Computed values

HSE06 hybrid DFT predicts that Au(Al) in w-AlN (charge 0, spin 1, about C1 symmetry, nucleus: N with 3 Al at 1.87 to 1.88 Å and 1 Au at 2.17 Å, 2.17 Å from the atom with the most spin) has a principal component of A(¹⁴N) with the smallest absolute value of 2.13 MHz, a principal component of A(¹⁴N) with the second-largest magnitude of 3.41 MHz, a largest-magnitude principal value of the ¹⁴N hyperfine tensor of 29.3 MHz and a core-polarization contribution to the ¹⁴N isotropic hyperfine coupling constant of -9.31 MHz.

HSE06 hybrid DFT gives N(B)-N(B) in h-BN (at the measured lattice, charge -1, spin 1/2, about C1 symmetry, nucleus: N with 1 N at 1.40 Å and 1 B at 1.41 Å, 2.21 Å from the atom with the most spin) (remark: a lower, rearranged state exists) a principal component of A(¹⁴N) with the smallest absolute value of 36.4 MHz, a principal component of A(¹⁴N) with the second-largest magnitude of 36.8 MHz, a largest-magnitude principal value of the ¹⁴N hyperfine tensor of 73.5 MHz and a core-polarization contribution to the ¹⁴N isotropic hyperfine coupling constant of -11.4 MHz.

HSE06 hybrid DFT gives Fe(Ga)-Beᵢ in wurtzite GaN (charge +2, spin 5/2, about Cs symmetry, nucleus: N with 1 Fe at 1.95 Å and 3 Ga at 1.95 to 1.96 Å, 1.95 Å from the atom with the most spin, mean of 2 alike) a principal component of A(¹⁴N) with the smallest absolute value of 3.74 MHz, a principal component of A(¹⁴N) with the second-largest magnitude of 3.95 MHz, a largest-magnitude principal value of the ¹⁴N hyperfine tensor of 6.99 MHz and a core-polarization contribution to the ¹⁴N isotropic hyperfine coupling constant of -1.73 MHz.